Simulation summary

HSE06 ΔSCF on r2SCAN+rVV10 geometries run on hydroxylated monoclinic HfO2(-111), with 2.3 terminal OH and 2.3 bridging OH per nm², N atom (in C8H19N2OW; bonded to C and W, and to Hf of the surface) of the adsorbed product of the step O-W(NtBu)2(NMe2)* + H2O → O-W(NtBu)2(OH)* + HNMe2 (earlier: W(NtBu)2(NMe2)2 binds at O-H and loses NMe2 as HNMe2), coverage 0.76 per nm² (remark: its lab check passed, but had no case like this; the product may have lower forms) finished: N 1s BE (vs. E_vac of the adsorbate-free surface, one-point calibration to experiment) = 402.37 eV
r2SCAN ΔSCF on r2SCAN+rVV10 geometries run on bare cubic TaN(100), distorted, surface N atom (bonded to 5 Ta, and to W of the adsorbate; 0.6 Å below the adsorbate-free surface's top heavy atom) beside intact adsorbed WCl5, coverage 0.65 per nm² (remark: its lab check passed, but had no case like this; the thin slab distorts; the surface is metastable, as it has a lower form; the slab is probably too thin, so it may be 0.4 eV off) finished: N 1s core-level binding energy relative to EF (calibrated against one experimental peak) = 397.97 eV, N 1s chemical shift referenced to the substrate's own N 1s line = -0.45 eV, initial-state component of the N 1s binding energy shift with respect to the substrate line = -0.50 eV, relaxation contribution to the N 1s chemical shift with respect to the substrate peak = 0.05 eV
HSE06 ΔSCF on r2SCAN+rVV10 geometries run on bare (0001)-oriented β-Si3N4 surface, surface N atom (bonded to 2 Si, and to Si of the adsorbate; 0.1 Å below the adsorbate-free surface's top heavy atom; one of 2 alike) beside intact adsorbed Si2Cl6, adsorption density 0.67 nm⁻² (remark: its lab check passed, but had no case like this; the surface is metastable, as it has a lower form; partly dissociated, with a bond stretched by over 18%; at best metastable, as a reacted form is lower) finished: N 1s BE (vs. E_vac of the adsorbate-free surface, one-point calibration to experiment) = 402.87 eV, N 1s chemical shift referenced to the substrate's own N 1s line = 0.21 eV
r2SCAN ΔSCF on r2SCAN+rVV10 geometries run on bare TiN (100) substrate, surface N atom (bonded to 5 Ti, and to Zr of the adsorbate; 0.1 Å above the adsorbate-free surface's top heavy atom) beside the adsorbed product of the step ZrCl4 → ZrCl3* + Cl*, adsorption density 0.86 nm⁻² (remark: its lab check passed, but had no case like this; the product may have lower forms) finished: N 1s core-level binding energy relative to EF (calibrated against one experimental peak) = 397.63 eV, N 1s chemical shift referenced to the substrate's own N 1s line = 0.41 eV, initial-state component of the N 1s binding energy shift with respect to the substrate line = 0.40 eV, relaxation contribution to the N 1s chemical shift with respect to the substrate peak = 0.01 eV
PBEsol ΔSCF on r2SCAN+rVV10 geometries run on hydroxylated α-cristobalite SiO2(101) (single silanols, 4.9 OH/nm²), N atom (in CuH3N2; bonded to H, N and Cu) of the adsorbed product of the step O-Cu(hfac)* + N2H4 → O-Cu(NHNH2)* + Hhfac (earlier: Cu(hfac)2 binds at O-H and loses hfac as Hhfac), adsorption density 0.61 nm⁻² (remark: its lab check passed, but had no case like this; the product may have lower forms; less sure, as electrons probably drifted into a level that the hole pulls down; about the mean of a spin-split line) finished: N 1s BE (vs. E_vac of the adsorbate-free surface, one-point calibration to experiment) = 405.98 eV
RPBE ΔSCF on r2SCAN+rVV10 geometries run on pristine (010) facet of Pnma NiSi (smallest lattice constant b), N atom (bonded to 2 C and Si) of intact adsorbed SiH2(NEt2)2, adsorption density 0.44 nm⁻² (remark: its lab check passed, but had no case like this; the thin slab distorts; the surface is metastable, as it has a lower form) finished: N 1s core-level binding energy relative to EF (calibrated against one experimental peak) = 398.71 eV
HSE06 ΔSCF on r2SCAN+rVV10 geometries run on clean monoclinic ZrO2(-111) surface, N atom (bonded to 2 C and Sn; one of 2 alike) of intact adsorbed Sn(NMe2)4, adsorption density 0.75 nm⁻² (remark: its lab check passed, but had no case like this) finished: N 1s BE (vs. E_vac of the adsorbate-free surface, one-point calibration to experiment) = 402.34 eV
r2SCAN ΔSCF on r2SCAN+rVV10 geometries run on Si(111) surface with each outermost Si atom capped by one F atom, N atom (bonded to 2 C, and to Si of the surface) of intact adsorbed pyridine, adsorption density 0.87 nm⁻² (remark: an idealized termination) finished: N 1s BE (vs. E_vac of the adsorbate-free surface, one-point calibration to experiment) = 407.00 eV
HSE06 ΔSCF run on amorphous HfO2 film on amorphous InGa3Zn2O8, added N atom (bonded to 3 Hf at 2.01 to 2.09 Å; 1.0 Å into the amorphous HfO2 from the interface) at an O vacancy with added N (charge -1; 1.0 Å into the amorphous HfO2 from the interface) in a stack (remark: atoms' shifts narrowly missed their lab check; one small model of the interface) finished: core-level N 1s binding energy (on a scale that puts the mean O 1s line of the amorphous HfO2 at 531 eV, calibrated to one measured line of each element) = 396.14 eV
r2SCAN ΔSCF on r2SCAN+rVV10 geometries run on bare AlN (10-10) substrate, N atom (in C10H24N3W; bonded to C and W) of reacted W(NtBu)2(NMe2)2 (split into C10H24N3W (on Al and N) and C2H6N (on Al)), adsorption density 0.59 nm⁻² (remark: its lab check passed, but had no case like this; other products may be lower) finished: N 1s BE (vs. E_vac of the adsorbate-free surface, one-point calibration to experiment) = 403.01 eV, N 1s chemical shift referenced to the substrate's own N 1s line = 1.90 eV, initial-state component of the N 1s binding energy shift with respect to the substrate line = 2.36 eV, relaxation contribution to the N 1s chemical shift with respect to the substrate peak = -0.46 eV
PBEsol ΔSCF on r2SCAN+rVV10 geometries run on pristine W(110), N atom (bonded to H and 2 C, and to W of the surface) of intact adsorbed HNMe2, adsorption density 0.88 nm⁻² (remark: its lab check passed, but had no case like this) finished: N 1s core-level binding energy relative to EF (calibrated against one experimental peak) = 400.16 eV
r2SCAN ΔSCF on r2SCAN+rVV10 geometries run on Ru(0001), with a quarter layer of O in hcp hollows (2×2), N atom (in C8H20N2Si; bonded to H, C and Si) of reacted SiH2(NHtBu)2 (split into C8H20N2Si (on O and Ru) and 2 × H (on Ru)), coverage 0.57 per nm² (remark: its lab check passed, but had no case like this; other products may be lower) finished: N 1s core-level binding energy relative to EF (calibrated against one experimental peak) = 397.62 eV
r2SCAN ΔSCF on r2SCAN+rVV10 geometries run on bare Ge(100), with buckled dimers (p(2×2)), N atom (in C2H6N; bonded to 2 C, and to Ge of the surface) of the adsorbed product of the step ZrCp(NMe2)3 → Zr(C5H5)(NMe2)2* + NMe2*, coverage 0.78 per nm² (remark: its lab check passed, but had no case like this; the product may have lower forms) finished: N 1s BE (vs. E_vac of the adsorbate-free surface, one-point calibration to experiment) = 402.53 eV
PBEsol ΔSCF on r2SCAN+rVV10 geometries run on ZnO(0001) (wurtzite, hydroxylated, 5.6 bridging OH/nm²), N atom (in H3N2; bonded to H and N, and to 2 Zn of the surface) of the adsorbed product of the step OH* + N2H4 → NHNH2* + H2O, adsorption density 0.92 nm⁻² (remark: the slab has an unscreened polarization field; the slab's own field lowers the top's lines by roughly 0.2 eV against the substrate's; the product may have lower forms) finished: N 1s BE (vs. E_vac of the adsorbate-free surface, one-point calibration to experiment) = 402.27 eV
RPBE ΔSCF on r2SCAN+rVV10 geometries run on O-covered Mo(110) (0.50 ML, threefold sites, 2×1), N atom (bonded to 2 C and Hf, and to Mo of the surface; one of 2 alike) of intact adsorbed Hf(NEtMe)4, adsorption density 0.55 nm⁻² (remark: its lab check passed, but had no case like this; at best metastable, as a reacted form is lower) finished: N 1s core-level binding energy relative to EF (calibrated against one experimental peak) = 397.70 eV
r2SCAN ΔSCF run on TiN(001)/m-HfO2(010)/TiN(001) (+7.5 O/nm²), added N atom (bonded to 2 Ti at 1.78 to 1.96 Å and 1 Hf at 2.05 Å; 1.5 Å into the monoclinic HfO2(010) from the electrode's outer plane) at N on O's site (1.5 Å into the monoclinic HfO2(010) from the electrode's outer plane) in a stack (remark: atoms' shifts narrowly missed their lab check; one small model of the interface; includes a wider rearrangement of the stack) finished: N 1s BE (vs. EF, calibrated to one measured line) = 395.41 eV, N 1s core-level shift relative to the mean binding energy inside the defect-free electrode = -1.65 eV